dissociation of adsorbed CH3CH2I into adsorbed C2H5 and I on O-precovered Ru(0001) (9.8 O atoms per nm²), 1.02 nm² of surface per periodic cell by rev-vdW-DF2 (remark: a structure isn't fully relaxed) => C-I distance in the transition state (breaking bond) 3.53 Å, magnitude of the transition state's imaginary frequency (rigid slab) 90 cm-1, net Bader charge on the adsorbate in the transition state 0.22 e, zero-point correction to the forward barrier -0.12 eV